CoAs2O6 [P-31m, No. 162], (10-11) face, 6.1 Å thick by DFT-PBEsol (remark: not the ground state) → surface formation energy 0.92 J/m2
MgCu2SiS2Se2 [Fmm2], (110) surface, 11.0 Å film by DFT-PBEsol → surface formation energy 0.66 J/m2
La3GaO [P4/mmm, No. 123], (1 1 0) face, 10.7 Å thick by DFT (LDA) (remark: doubtful: it includes the strain energy of another functional's geometry) → surface formation energy 0.87 J/m2
MgHg2Zn2Te5 [Imm2, No. 44], (1 0 0) face, 8.9 Å thick by HISS (remark: doubtful: it includes the strain energy of another functional's geometry) → surface formation energy 0.24 J/m2
SrIrPdGa2 [P4/nmm, No. 129], (1 0 0) face, 8.7 Å thick by PET-OMat-S (machine-learned potential) → surface formation energy 0.86 J/m2
V6Mo [R-3, No. 148], (11-20) face, 11.1 Å thick by DFT-PBEsol → surface formation energy 3.14 J/m2
Ta2Ni3 [P4/nmm, No. 129], (1 1 0) face, 4.4 Å thick by EAM (force field) → surface formation energy 1.97 J/m2
YPdAs [Pnma, No. 62], (1 0 0) face, 3.5 Å thick by r2SCAN+D3(BJ)-ATM → surface formation energy 1.50 J/m2
NaGdSe2 [R-3m, No. 166], (11-20) face, 8.3 Å thick by HSEsol (remark: doubtful: it includes the strain energy of another functional's geometry) → surface formation energy 0.77 J/m2
CaPt2Ga2 [I4/mmm, No. 139], (1 0 0) face, 6.1 Å thick by DFT-PBEsol → surface formation energy 1.12 J/m2
Co2PdNi [P-6m2, No. 187], (11-20) face, 3.8 Å thick by r2SCAN+SOC (remark: doubtful: it includes the strain energy of another functional's geometry) → surface formation energy 1.99 J/m2
YPd2Sn [Fm-3m], (110) surface, 4.7 Å film by PET-OMat-S (machine-learned potential) → surface formation energy 0.84 J/m2
Ag2ZnIn2S5 [Cm, No. 8], (0 1 0) face, 7.9 Å thick by PBEsol+D3 (remark: doubtful: it includes the strain energy of another functional's geometry) → surface formation energy 0.65 J/m2
HfPtPd2 [I4/mmm, No. 139], (1 0 0) face, 4.0 Å thick by DFT-PBEsol → surface formation energy 2.21 J/m2
Y5CuIn4 [P4/mmm, No. 123], (1 1 0) face, 4.9 Å thick by vdW-DF2 (remark: doubtful: it includes the strain energy of another functional's geometry) → surface formation energy 0.73 J/m2
ordered Ta0.8Nb0.2C [I4/m, No. 87], (0 0 1) face, 4.4 Å thick by DFT-PBEsol → surface formation energy 1.96 J/m2